| formula | symmetry | system | theory | remark | isotropic ²⁹Si hyperfine coupling a [MHz] | axial ²⁹Si hyperfine coupling b (A∥ = a + 2b) [MHz] |
|---|---|---|---|---|---|---|
| diamond cubic Si | - | Re interstitial, charge 0, spin 1/2, about D2 symmetry, nucleus: Si with 4 Si at 2.35 to 2.39 Å and 1 Re at 2.72 Å, 2.72 Å from the atom with the most spin, mean of 2 alike, the higher in axial coupling's size of 2 such | HSE06 hybrid DFT | rough, as it's sensitive to the k-mesh; the isotropic part lacks core polarization | 21.7 | -0.94 |
| 4H-SiC | P6₃mc | pair made of a Si-on-C antisite and Si-site Ti, 4H polytype, charge -1, spin 1/2, on the quasi-cubic site of C and the quasi-cubic site of Si, about Cs symmetry, nucleus: Si with 3 C at 1.88 to 1.89 Å and 1 Si at 2.17 Å, 3.82 Å from the atom with the most spin, mean of 2 alike | HSE06 hybrid DFT | the isotropic part lacks core polarization | -20.7 | -1.06 |